Q: What does HSE06 on r2SCAN geometries give for an O atom (bonded to 1 In, 2 Ga and 1 Zn at 1.89 to 2.27 Å) in low-density non-crystalline InGaZnO₄ (mass density 5.53 g/cm³) (quenched, defect-free, sample ID 5) (remark: such values missed their lab check; a learned potential made the glass)?
A: The electric quadrupole coupling constant C_Q of the O-17 nucleus is 3.17 MHz.

Q: What does r2SCAN give for an O atom (bonded to 3 In; 3.70 Å from the defect) at an O vacancy (charge +2; the missing O was bonded to 3 In; nearest metals In at 2.1 Å, In at 2.6 Å, In at 3.4 Å, In at 3.5 Å and In at 3.5 Å) in non-crystalline In-Zn oxide of metal composition In:Zn = 2:1 (remark: such values missed their lab check; a learned potential made the glass; the sign means little, as η is near 1)?
A: The electric quadrupole coupling constant C_Q of the O-17 nucleus is -4.95 MHz and the EFG asymmetry parameter η is 0.98.

Task: estimate the r2SCAN result for an O atom (bonded to 4 Zn at 1.89 to 2.10 Å) in amorphous In-Ga-Zn-O (In:Ga:Zn = 1:1:2) (quenched, defect-free, sample ID 6) (remark: such values missed their lab check; a learned potential made the glass).
Answer: electric quadrupole coupling constant C_Q of the O-17 nucleus -2.15 MHz and EFG asymmetry parameter η 0.81

Task: estimate the HSE06 on r2SCAN geometries result for an O atom (bonded to 1 In and 2 Ga; 3.27 Å from the defect) at an O vacancy (charge 0; the missing O was bonded to 2 Ga and 1 Zn; nearest metals Zn at 1.6 Å, Ga at 1.6 Å, Ga at 1.6 Å, Ga at 3.1 Å and Ga at 3.3 Å) in amorphous In-Ga-Zn oxide (In:Ga:Zn = 1:2:1) (remark: such values missed their lab check; a learned potential made the glass).
Answer: electric quadrupole coupling constant C_Q of the O-17 nucleus 4.48 MHz